Computed values

compound; symmetry; system; functional; remark; γ_surf [J m⁻²]
(015)-oriented Ba1 Gd2 Ni1 O5 surface; Immm, #71; -; r²SCAN+U; -; 1.04
(112)-oriented Ga2 La1 Pd1 Pt1 surface; P4/nmm, #129; -; DFT (r2SCAN); -; 1.14
(13-1)-oriented β-zinc pyrovanadate surface; C2/m, #12; -; DFT (r2SCAN); perhaps lowered by a distortion; 0.64
(01-18)-oriented Sb8 Se3 surface; R-3m, #166; -; r²SCAN+D4; perhaps lowered by a distortion; 0.46
(001)-oriented ordered Mg0.5Cd0.5Se surface; P-4m2, #115; -; r²SCAN+rVV10; -; 0.63
(001)-oriented Bi1 In2 Se1 surface; I41/amd, #141; -; r²SCAN+rVV10; -; 0.41
MgSe2O5; Pbcn; (001) surface; DFT (r2SCAN); -; 0.31
Cu2VO5; Pnnm; (210) surface; DFT (r2SCAN); may be polar; 0.58
PdSe2I6; P-1; (10-1) surface; r²SCAN+rVV10; -; 0.16
Zr5Te4; I4/m; (120) surface; DFT (r2SCAN); -; 0.63
(11-20)-oriented silver hexafluorotantalate surface; R-3, #148; -; r²SCAN+rVV10; perhaps lowered by a distortion; 0.26
(001)-oriented Sn1 Ta1 Ti2 surface; Cmcm, #63; -; DFT (r2SCAN); -; 1.94
(31-2)-oriented Te8 Ti5 surface; C2/m, #12; -; DFT (r2SCAN); -; 0.39
P2Cl4; P-1; (001) surface; r²SCAN+rVV10; -; 0.10
CeCr2Si2C; P4/mmm; (113) surface; DFT (r2SCAN); -; 1.68
(101)-oriented Ba1 F1 Se1 surface; Cmce, #64; -; r²SCAN+rVV10; -; 0.59